Simulation summary

| Crystal | Case | Method | Remark | Result |
|---|---|---|---|---|
| the gas-phase dissociation BMe3(SMe2)⁻ (in loosely held pieces) → BMe2(SMe2) + CH3⁻ | - | ωB97M-V//ωB97X-D3(BJ) | not checked against measurements; the ion is at best metastable; a dipole-bound anion wouldn't show in this basis | dissociation energy at 0 K 3.66 eV |
| β-Si3N4(0001) with 6.0 NH2 and 6.0 NH per nm² | band of the rock of NH2 bonded to Si (5 modes per cell) at the reacting site before the step Mo(CO)6 → Mo(CO)5* + CO, 1.5 nm² cell | r2SCAN+rVV10 | such values missed their lab check in r2SCAN+rVV10 | harmonic wavenumber (intensity-weighted mean) 882 cm-1; harmonic wavenumber with D in place of H 706 cm-1 |